Computed values

| Crystal | Space group | Theory | Bulk modulus [GPa] |
|---|---|---|---|
| Cs₂Ag₂Cd₂Te₃Se | C2 | DFT-PBEsol | 24 |